KNaSbNbO6 (F-43m), +1.5% biaxial strain in the (110) plane by DFT-PBE -> E(ε) − E(0) 5.556 meV/atom, mean in-plane stress σ∥ (positive = tensile) 4.774 GPa